| compound | system | method | remark | initial-state zinc 1s core-electron binding energy minus its mean value in the film without defects [eV] | initial-state Zn 1s core-level binding energy shift relative to the same atom in the defect-free structure [eV] |
|---|---|---|---|---|---|
| a-InGaZnO<sub>4</sub> (cooling rate 270 K/ps) | Zn atom (bonded to 3 O; to 4 O without the defect; 3.75 Å from the defect) at an O vacancy (charge 0; the missing O was bonded to 1 In, 1 Ga and 1 Zn; nearest metals Zn at 1.3 Å, Ga at 2.0 Å, In at 2.4 Å, Ga at 3.2 Å and Ga at 3.5 Å) | r2SCAN | not checked against measurements; a learned potential made the glass; with the core hole its sign may differ | 0.36 | 0.16 |